pyrite-type gold diantimonide, Cu-for-Au substitution (Cu_Au), 1 out of 8 by MACE-MPA-0 (machine-learned potential) => substitutional energy 0.49 eV
Hf2ZrCN2 in #156, Cl-for-C substitution (Cl_C), 1 out of 4 by r2SCAN (remark: doubtful: it includes the strain energy of another functional's geometry) => substitutional energy 2.81 eV
Zr3VN4 in #123, Pb-for-vanadium substitution (Pb_V), 1 out of 4 by PBE => substitutional energy 4.49 eV
GaAlAs2 in #10, Si-for-As substitution (Si_As) (next to 1 Al, 1 As and 2 Ga), 1 out of 16 by PET-OMat-S (machine-learned potential) => substitutional energy 0.76 eV
CuAlTe2 in R-3m, Cd substituting for Cu, 1 in 7 by PBEsol => substitutional energy -0.40 eV
SnSi4Ge5 in #82, Ga-for-Si substitution (Ga_Si), 1 out of 12 by revPBE (remark: doubtful: it includes the strain energy of another functional's geometry) => substitutional energy 0.24 eV
Sn2SiGe3 in #156, Sb-for-Sn substitution (Sb_Sn) (next to 4 Ge), 1 out of 8 by r2SCAN (remark: doubtful: it includes the strain energy of another functional's geometry) => substitutional energy 0.63 eV
MoCoSi in F-43m, V substituting for Mo, 1 in 8 by PBEsol => substitutional energy -1.11 eV
TiMoAl4 in #38, Si-for-Al substitution (Si_Al) (site 3 of 4), 1 out of 24 by r2SCAN => substitutional energy 0.16 eV
Li2SrHfGe2 in #189, Bi-for-Ge substitution (Bi_Ge) (next to 6 Li), 1 out of 12 by PBEsol => substitutional energy -0.18 eV
GaAl3O6 in #8, F-for-O substitution (F_O) (site 1 of 6), 1 out of 18 by SevenNet-l3i5 (machine-learned potential) => substitutional energy 1.21 eV
tungsten mononitride in #194, Ta-for-W substitution (Ta_W) (site 2 of 2), 1 out of 16 by optB88-vdW (remark: doubtful: it includes the strain energy of another functional's geometry) => substitutional energy -1.76 eV
ZrSnSe4 in #164, Ga-for-Sn substitution (Ga_Sn), 1 out of 4 by PBE+D3(BJ) => substitutional energy 0.55 eV
Th2N2Se in #139, Br-for-Se substitution (Br_Se), 1 out of 5 by LDA (remark: doubtful: it includes the strain energy of another functional's geometry) => substitutional energy 0.62 eV
InGa2AlO6 in #8, Co-for-Ga substitution (Co_Ga) (site 1 of 2), 1 out of 6 by PBEsol => substitutional energy 3.36 eV
Pt in Fm-3m, Zn substituting for Pt, 1 in 27 by PET-OMat-S (machine-learned potential) => substitutional energy -1.46 eV